First-principles data

Within vdW-DF-C09, Pt₂Cu₃(001) [P4₂/m, tetragonal] (7.6-Å-thick slab) is found to have a work function of 5.27 eV.

BaAgVTe₃ [P2₁/m, monoclinic] was studied in PET-OMat-S (machine-learned potential), where its volume equals 29.6 Å³/atom.